Simulation summary

| formula | symmetry | case | functional | result |
|---|---|---|---|---|
| Ni1 O8 Pd3 | P4$_{3}$32, no. 212 | temperature: 300 | Boltzmann equation in r2SCAN | r²SCAN-calculated mean κ$_{ph}$ at 300 K 54.4 W/m·K; minimum principal component of κ$_{ph}$(300 K) from the BTE at the r²SCAN level 54.43 W/m·K; highest-to-lowest directional ratio of lattice thermal conductivity κ$_{l}$ at 300 K obtained by solving the BTE with r2SCAN force constants 1.00; ⟨Γ/ω⟩ (phonon BTE, r2SCAN, 300 K) 0.20 %; off-diagonal share of the lattice thermal conductivity at 300 K from r2SCAN Boltzmann transport 1.00 % |
| KUS3 | Pnma | - | r²SCAN | bulk modulus 25 GPa |